DFT results

At the HISS level, a F atom occupying an O lattice site paired with interstitial H in corundum (Al2O3) (overall spin moment 1 μB when the defect charge is +3, 0 μB when it is +2, metastable arrangement when it is +3) (remark: the pair isn't bound at some charges; this method missed its lab check) shows a (3+/2+) defect level above the top of the valence band of 0.63 eV and a (3+/2+) defect level below the bottom of the conduction band of 8.82 eV. At the r2SCAN+rVV10 level, initially bare Si(111)-(2×2) adatom–rest-atom surface after adsorption of 2.0 HCl per nm² (1.53 nm² supercell) (remark: a rebuilt layer, which a real surface needn't reach) shows a Q_Bader (mean, before modification) of surface Si that ends up bonded to 1 added Cl of 0.13 e, a post-modification mean Bader charge of surface Si bound to 1 added Cl of 0.78 e, an average backbond length to Si before the modification for surface Si bound to 1 of the added Cl (intact backbonds only) of 2.458 angstrom and an average backbond length to Si after the modification for surface Si bound to 1 of the added Cl (intact backbonds only) of 2.472 angstrom. At the r2SCAN with semicore states level, an O atom (bonded to 3 Ga at 1.84 to 2.25 Å) in amorphous indium gallium oxide with an atomic In:Ga ratio of 1:5 (quenched, defect-free, sample ID 6) (remark: such values missed their lab check; a learned potential made the glass) shows a ¹⁷O quadrupole coupling constant (C_Q) of 5.49 MHz. At the HSE06 on r2SCAN geometries level, a Ga atom (bonded to 4 O; 2.16 Å from the defect) at an O vacancy (charge +2; the missing O was bonded to 2 Ga and 1 Zn; nearest metals Zn at 1.6 Å, Ga at 2.2 Å, Ga at 2.6 Å, Zn at 3.2 Å and Ga at 3.3 Å) in amorphous gallium zinc oxide with an atomic Ga:Zn ratio of 1:1 (remark: such values missed their lab check; a learned potential made the glass; includes a lasting rearrangement of the glass) shows a ⁷¹Ga quadrupole coupling constant (C_Q) of 21.9 MHz. According to r2SCAN meta-GGA, a Zn atom (bonded to 4 O; 3.11 Å from the defect) at interstitial H (charge -1; as H on metal; nearest metals Zn at 1.7 Å, Zn at 1.9 Å, Zn at 2.5 Å, Zn at 2.8 Å and Zn at 3.1 Å) in amorphous In-Ga-Zn oxide (In:Ga:Zn = 2:1:3) (remark: such values missed their lab check; a learned potential made the glass; usually not the lowest form at this charge; includes a lasting rearrangement of the glass) has a ⁶⁷Zn NMR quadrupolar coupling parameter C_Q of -19.7 MHz and a η (EFG) of 0.35. At the ωB97X-D3(BJ) level, the gas-phase protolysis TiH2Br2 + H2 → TiH3Br + HBr shows a change in entropy from reactants to products at 298 K and 1 bar of 21.0 J/(mol K) and a ZPE contribution to the enthalpy of reaction of 1.2 kJ mol⁻¹. At the PBEsol on HSE06 geometries level, interstitial H (charge -1; 3.7 Å into the 4H-SiC from the interface; nearest its centre are H at 0.0 Å, Si at 1.7 Å and Si at 1.8 Å) in a stack of nitrided SiO2 layer on (11-20)-oriented 4H-SiC (remark: atoms' shifts narrowly missed their lab check; one small model of the interface) shows a Si 2p ΔBE due to the defect (initial state, single atom, r = 3.5 Å from the defect centre) of -0.46 eV, a N 1s ΔBE due to the defect (initial state, single atom, r = 3.5 Å from the defect centre) of -0.44 eV and a defect-induced Si 2p XPS binding energy shift in the initial-state approximation, averaged over 4 atoms located 3.6 Å from the center of the defect of -0.46 eV. At the HSE06 hybrid DFT level, a P atom occupying a Si lattice site paired with a Sc atom occupying a Si lattice site in 4H-SiC (4H polytype, charge state +1, S = 1/2, both on quasi-cubic Si sites, approximately C1 symmetry) shows a summed spin population Σρ(C) of 0.87 electrons, a summed spin population Σρ(P) of 0.00 electrons, a summed spin population Σρ(Sc) of 0.10 electrons and a summed spin population Σρ(Si) of 0.02 electrons. At the PBEsol ΔSCF on r2SCAN+rVV10 geometries level, an O atom (in CH3O3Zn; bonded to O and Zn; accepting an H bond from O) of the adsorbed product of the step O-ZnMe* + O3 → O-Zn(OOOMe)* (earlier: ZnMe2 binds at O-H and loses Me as CH4) on low-cristobalite SiO2 (101) facet terminated by single silanols at 4.9/nm² (surface concentration Γ = 0.61 nm⁻²) (remark: not checked against measurements; the product may have lower forms; less sure, as electrons probably drifted into a level that the hole pulls down) shows an O 1s core-electron binding energy shift (ΔCEBE) relative to O bound to O in an isolated O3 molecule of -3.68 eV. At the TASK on r2SCAN geometries level, GaN in the P63mc structure containing 6.1×10²⁰ tin impurities per cubic centimeter on 1.39% of the nitrogen lattice positions (periodic charge-neutral doping, pristine r2SCAN lattice constants, SOC not included) (remark: not checked against measurements) shows a calculated mean energy of the second-lowest minority-spin Sn p level in the gap (above the valence band edge) of 1.76 eV, a calculated bottom of the second-lowest minority-spin Sn p level in the gap (above the valence band edge) of 1.69 eV, a calculated top of the second-lowest minority-spin Sn p level in the gap (above the valence band edge) of 1.82 eV, a filling of the second-lowest minority-spin Sn p level in the gap of 50 % and a share on Sn of the second-lowest minority-spin Sn p level in the gap of 36 %. According to HSE06 hybrid DFT, a B atom occupying a Ga lattice site paired with an In atom occupying a Ga lattice site in hexagonal GaN (ground-state configuration in each charge state) (remark: not checked against measurements) has a change in defect formation energy at +1.5% volumetric strain under hydrostatic deformation, charge state +1, Fermi level at the VBM of -17 meV, a ΔE_form (-2% biaxial strain, (001) plane, q = +1, EF at VBM) of -138 meV, a ΔE_form (+2% biaxial strain, (001) plane, q = +1, EF at VBM) of 272 meV, a change in defect formation energy at -1% strain under uniaxial stress along [100] for charge state +1, most favorable orientation, Fermi level at the VBM of 5 meV and a change in defect formation energy at +1% strain under uniaxial stress along [100] for charge state +1, most favorable orientation, Fermi level at the VBM of 45 meV. According to r2SCAN meta-GGA, substitutional Ru on the Si site at the Si-terminated CoSi2(111)/Ti(0001) coincidence interface (1 solute per 0.86 nm², 7:12 surface unit cell match, twist angle 10.9°, Ti strain -2.2% and -2.2%) (remark: not checked against measurements; an idealized interface, with no sites tried inside the Ti; the partner has distorted; a lower, rearranged form isn't counted; the host has moments that may be an artifact; the interface was relaxed in a higher electronic state; the conductor would break within itself first) has an E_seg^FS, substitutional solute from bulk CoSi2 to the CoSi2 fracture surface (negative = bound) of -0.78 eV. According to HSE06 hybrid DFT, a W atom occupying a Hf lattice site paired with a vacancy on the O sublattice in m-HfO2 (charge 0, spin 1, on the O site with 4 Hf at a mean 2.20 Å, about C1 symmetry, nucleus: W with 6 O at 2.06 to 2.19 Å, part of the defect and with the most spin) (remark: transition-metal guests' couplings missed their lab check; much of the isotropic part may be the PAW potential's error; the PAW potential made test molecules' isotropic parts too large; the orbital term is left out, and may be large; the isotropic part lacks core polarization; in a test radical the isotropic part was over 25% off the all-electron value) has a ¹⁸³W A-tensor principal component with the smallest absolute value of -127 MHz, a ¹⁸³W hyperfine tensor principal value of intermediate magnitude of -145 MHz and an A(¹⁸³W) principal value (largest in magnitude) of -159 MHz. According to LAK on r2SCAN geometries, a Ga atom (neighbours O at 1.81, 1.82, 1.88 and 1.90 Å; nearest metal Zn at 2.83 Å; 3.18 Å from the defect) at an O vacancy (charge +1; the missing O was bonded to 1 Ga and 3 Zn; nearest metals Ga at 1.7 Å, Zn at 2.0 Å, Zn at 2.6 Å, Zn at 2.8 Å and Ga at 3.2 Å) in amorphous gallium zinc oxide with an atomic Ga:Zn ratio of 1:5 (remark: not checked against measurements; a learned potential made the glass; the isotropic part lacks core polarization; this form is never the stable one in HSE06) has an isotropic hyperfine coupling a_iso of gallium-69 of -28.1 MHz, a smallest-magnitude ⁶⁹Ga A-tensor principal value of -26.9 MHz, an intermediate-magnitude principal value of the ⁶⁹Ga hyperfine tensor of -28.5 MHz and a ⁶⁹Ga hyperfine coupling Azz (largest-magnitude principal value) of -28.8 MHz. According to r2SCAN meta-GGA, an ordered alloy with Re on 1 of 16 Ru sites in Ru [P63/mmc] (neutral Ru15Re cell of symmetry P-6m2, in tension along [0001], other stresses relaxed) has a true tensile stress σ at ε = 1% of 5.81 GPa, a true tensile stress σ at ε = 2.5% of 14.0 GPa, a true tensile stress σ at ε = 5% of 26.3 GPa, a true tensile stress σ at ε = 7.5% of 36.7 GPa, a true tensile stress σ at ε = 8.8% of 41.0 GPa and a true tensile stress σ at ε = 10% of 44.8 GPa. At the r2SCAN with semicore states level, an In atom (bonded to 5 O at 2.08 to 2.21 Å) in amorphous indium gallium oxide with an atomic In:Ga ratio of 1:2 (quenched, defect-free, sample ID 8) (remark: such values missed their lab check, which had only other elements; a learned potential made the glass) shows a ¹¹⁵In C_Q of 201 MHz. According to HISS, Hg on Mg's site in MgO [Fm-3m] (net spin 0 μB at charge 0 and 1 μB at charge -1) (remark: such values missed their lab check) has an emission FWHM at 0 K for hole capture in charge state -1 of 0.76 eV. At the harmonic transition-state theory on optB88-vdW//rev-vdW-DF2 level, the reaction SiH3CH3* → SiH2CH3* + H* on Ni/Si-terminated NiSi(111) precovered with 1.9 (EtCp) per nm² (1.54 nm² cell) (remark: the same calculation in rev-vdW-DF2 missed its lab check on clean surfaces' barriers; any barrier to entering the layer is left out; no saddle was found on the path) shows a log10 of the probability of reaction per impinging gas molecule at 300 °C, provided the layer does not block it of -0.4. At the rev-vdW-DF2 level, an ordered monolayer of the sulfonic acid C10H5F17O3S (R-SO3H → RSO3* + ½ H2, R = 1H,1H,2H,2H-perfluorodecyl) on bare Mo(110) (2.86 molecules per nm², 1 per cell) (remark: not checked against measurements) shows a ΔE_rxn per molecule (vs uncoated surface + gas, negative if favourable) of -3.08 eV, an area-normalized reaction energy with respect to the uncoated substrate and the vapor (negative values favorable) of -8.8 eV/nm² and a Φ_bare of 4.85 eV. At the HSE06-D3(BJ)//r2SCAN+rVV10 level, the etch step (*C)CH3 → *CH + CH2(g) (CH2 leaving; once the site has reacted with 2 H2) on diamond(100)-(2×1), with one H on each dimer atom (1.01 nm² cell) (remark: r2SCAN+rVV10 missed its lab check on desorption; may include the relief of strain in an etched pit) shows an energy of reaction to form the isolated products of 2.53 eV. According to rev-vdW-DF2, Ga in place of one Ti atom 1.1 Å below the Si/Ti-terminated Ti5Si3(0001) surface (remark: this method missed its lab check on pure metals) has a reaction energy of Ga-for-Ti substitution by GaH3 gas, with 3/2 H2(g) and solid Ti as by-products of 0.00 eV. At the r2SCAN+rVV10 level, polar orthorhombic (Pca21) HfO2 with Sc on 6.25% of the cation sites and compensating vacancies on 1.56% of the O sites (clamped to the polar phase's (001) plane at 0% biaxial strain, in its own lowest orientation, one quasi-random Hf30Sc2O63 cell) (remark: not checked against measurements) shows a total energy relative to the ferroelectric orthorhombic (Pca2_1) film of 0.0 meV per formula unit. At the HSE06 on r2SCAN geometries level, an O atom (bonded to 1 In and 3 Zn; 3.78 Å from the defect) at an O vacancy holding two H (charge +2; as one H on metal and a hydroxyl; the missing O was bonded to 3 In and 1 Zn; nearest metals Zn at 1.7 Å, In at 2.0 Å, In at 2.6 Å, In at 3.0 Å and In at 3.6 Å) in amorphous indium zinc oxide with an atomic In:Zn ratio of 1:3 (remark: such values missed their lab check; a learned potential made the glass) shows a ¹⁷O quadrupole coupling constant (C_Q) of 1.79 MHz. At the RPBE on rescaled r2SCAN geometries level, H_i migration in HfB2 [P6/mmm, #191] (remark: not checked against measurements) shows a classical energy barrier to three-dimensional migration (no ZPE) of 1.23 eV and an Em for 3D diffusion (incl. r2SCAN ZPE) of 1.21 eV.